cubic Cs2TlIrCl6 in Fm-3m; PBEsol; energy of formation: -1.3 eV/atom
rhombohedral OsB2 in R-3m; r2SCAN; energy of formation: -0.1 eV/atom
rhombohedral K3Tl3Pb2 in R-3m; r2SCAN+rVV10; energy of formation: -0.1 eV/atom
Tl4WO5 in I4; HSE06; energy of formation: -1.2 eV/atom
trigonal Li4MoB4 in P-3m1; r2SCAN; energy of formation: -0.2 eV/atom
Al2WO6 in R3; r2SCAN+rVV10; energy of formation: -2.8 eV/atom
tetragonal NdVO4; r2SCAN; energy of formation: -3.3 eV/atom
orthorhombic NbOCl2 in Pmn2_1; r2SCAN; energy of formation: -2.1 eV/atom; vs expt.: NbOCl2 (C2): formation enthalpy = -185.1 kcal/mol (298 K)
trigonal RhIr3B in P3m1; r2SCAN; energy of formation: -0.1 eV/atom
LiBe2BS4 in Pmn21; PBEsol; energy of formation: -1.0 eV/atom
BaSrO2 in P63/mmc; HSE06; energy of formation: -2.6 eV/atom
MgPd2Zn in P4/mmm; r2SCAN; energy of formation: -0.7 eV/atom
Y6B7F6 in Amm2; r2SCAN+rVV10; energy of formation: -2.2 eV/atom
beta-Tl2TeO3; r2SCAN+rVV10; energy of formation: -1.0 eV/atom
monoclinic ZnInO(BO3) in C2/m; r2SCAN; energy of formation: -2.0 eV/atom
BiTaO4 in P2/c; HSE06; energy of formation: -2.2 eV/atom
trigonal PbHf2N3 in P-3m1; r2SCAN+rVV10; energy of formation: -1.4 eV/atom
rhombohedral LiCdInS2 in R3m; r2SCAN; energy of formation: -0.9 eV/atom
hexagonal ReTc3 in P-6m2; r2SCAN; energy of formation: 0.0 eV/atom
tetragonal SmAuAs2 in P4/nmm; r2SCAN+rVV10; energy of formation: -0.9 eV/atom
tetragonal YbNiGeF in P4/nmm; r2SCAN; energy of formation: -1.9 eV/atom
orthorhombic CaHSeI in Pnma; r2SCAN+rVV10; energy of formation: -1.3 eV/atom
tetragonal LaLuAu4Cd2 in P4/mmm; r2SCAN; energy of formation: -0.7 eV/atom
BiTe2 in P-3m1; r2SCAN; energy of formation: -0.1 eV/atom
monoclinic Ba2PbO3 in Cm; r2SCAN; energy of formation: -2.3 eV/atom
orthorhombic GaNbCl7 in Immm; r2SCAN+D4; energy of formation: -1.5 eV/atom
tetragonal LuOBr in P4/nmm; vdW-DF3-opt2; energy of formation: -3.0 eV/atom
rhombohedral YZnPO in R-3m; r2SCAN; energy of formation: -2.1 eV/atom
tetragonal NaCu2Se2 in P4_2/m; r2SCAN; energy of formation: -0.5 eV/atom
orthorhombic Bi2O2S in Pnnm; r2SCAN; energy of formation: -1.0 eV/atom
vacancy-ordered double perovskite Rb2PtBr6 in Fm-3m; r2SCAN; energy of formation: -1.2 eV/atom
rhombohedral BiOAt in R-3m; r2SCAN+rVV10; energy of formation: -0.9 eV/atom